{"formula": "La2SeF2Cl2", "sg": "R-3m", "xc": "MS-PBEl", "remark": "doubtful: it includes the strain energy of another functional's geometry", "E_form [eV atom⁻¹]": -2.98}
{"formula": "Nb5S2", "sg": "I4/mmm", "case": "neutral O interstitial, 35-atom cell, Nb-rich", "xc": "DFT-r2SCAN", "defect formation enthalpy ΔHf [eV]": -3.09}
{"formula": "Au2EuGe2", "sg": "Fmmm, orthorhombic", "xc": "DFT-r2SCAN", "total magnetic moment per atom [μB per atom]": 1.37}
{"formula": "Cr3Ir", "sg": "Pm-3n", "case": "Ga substituting for Ir, 1 in 8", "xc": "DFT-PBEsol", "substitution energy [eV]": -0.03}